Computed values

At the vdW-DF2 level, EtNH2 adsorbed on bare W(110) (0.88 intact molecules per nm²) shows a shortest bond length between an N atom of the adsorbate and an W atom of the surface of 2.37 angstrom.